First-principles data

Crystal	Case	Method	Remark	Result
gaseous Sr(allyl)	name: (allyl)strontium	binary-encounter-Bethe (BEB) theory on G0W0 levels//ωB97X-D3(BJ)	not checked against measurements	electron energy at the peak of the ionization cross section 51 eV
non-crystalline Ta2O5 carrying 4.7 OH per nm² of surface	N atom (in C9H24N3Zr; bonded to 2 C and Zr; N-C 1.45 to 1.46 Å, N-Zr 2.07 Å) of the adsorbed product of the step O-H* + Zr(NEtMe)4 → O-Zr(NEtMe)3* + HNEtMe, areal coverage of 0.79 per square nanometer	PBEsol ΔSCF on r2SCAN+rVV10 geometries	its lab check passed, but had no case like this; one small patch, and a learned potential made the glass; the surface is metastable, as it has a lower form; the product may have lower forms	core-level N 1s binding energy (from the vacuum level of the adsorbate-free surface, calibrated to one measured line) 402.16 eV
α-quartz SiO2(0001) with 9.7 geminal silanols per nm², after adding 5.6 HF per nm²	one impact of a neutral 50 eV Ar atom, incident along the normal, aimed at a point 0.1 Å from the highest Si atom, on a line that passes 0.63 Å from O 3.1 Å above the top and 0.63 Å from H 2.6 Å above the top, slab at 0 K	r2SCAN molecular dynamics	not checked against measurements; one trajectory, not a mean	exit angle of the H2O (loose before the impact) ejected from the front (from the normal) 49 degrees; exit angle of the O2H4 (stretched, or already in pieces) (from the loose H3O and H2O) ejected from the front (from the normal) 21 degrees; exit angle of the reflected Ar (from the normal) 26 degrees; scattering angle of the reflected Ar (from its incident direction) 154 degrees
non-crystalline InGaZnO4 bearing 6.9 surface OH groups per nm²	reaction O-H* + Si2H6 → O-SiH3* + SiH4 (first ligand exchange), 1.16 nm² supercell	r2SCAN+rVV10	one patch of a glass that a learned potential made	highest occupied level of the slab (before the step, relative to vacuum) -5.86 eV; lowest unoccupied level of the slab (before the step, relative to vacuum) -3.99 eV; change in the cell's outward dipole (at the transition state, from the surface before the step) -0.19 e Å; Hirshfeld charge of the reacting O atom (at the transition state) -0.21 e
elementary step CH3OH* → CH3* + OH* over Al/Cu-terminated CuAl2(101) (θ phase)	-	harmonic transition-state theory on RPBE//rev-vdW-DF2	-	log10 of the forward rate constant in s⁻¹ (200 °C) 0.2; log10 of the forward rate constant in s⁻¹ (300 °C) 2.4; log10 of the forward rate constant in s⁻¹ (400 °C) 3.9; log10 of the backward rate constant in s⁻¹ (300 °C, per site at unit coverages) -10.4; log10 of the reaction probability per collision from the gas (300 °C) -12.0
Si-Si bond cleavage in Si(SiH3)3-SiH3 (a cluster model of silicon) by OH⁻ in aqueous solution	associative attack at 1 molar etchant, with 3 more water molecules included explicitly	r2SCAN-D4/SMD//B3LYP-D4	this method missed its lab check	Gibbs energy barrier at 25 °C (largest rise from the reactants or any minimum reached first) 54.1 kJ/mol; log10 of the Eyring rate per bond in s⁻¹ (25 °C, 1 mol/L of etchant) 3.3
bare p(2×2) buckled-dimer (100) surface of germanium modified by adding 0.8 HCl per square nanometer	recoil ejection of Cl from the surface, PKA: outermost Cl with 1 Cl–Ge bond to the surface, direction: outward normal, cell: 1.28 nm², temperature: 0 K	r2SCAN molecular dynamics	not checked against measurements	outward kinetic energy left to the Cl once it has escaped (estimated after a recoil of 4.011 eV) 0.10 eV; outward kinetic energy left to the Cl once it has escaped (estimated after a recoil of 5.399 eV) 1.60 eV
amorphous InGaZnO_x (In/Ga/Zn molar ratio 2/1/3)	In atom (bonded to 6 O; 3.30 Å from the defect) at interstitial H (charge -1; as H on metal; nearest metals Ga at 1.6 Å, In at 1.9 Å, Zn at 2.7 Å, Zn at 3.0 Å and Ga at 3.2 Å)	LAK on r2SCAN geometries	such values missed their lab check, which had only other elements; a learned potential made the glass; usually not the lowest form at this charge	quadrupole coupling C_Q of ¹¹⁵In 225 MHz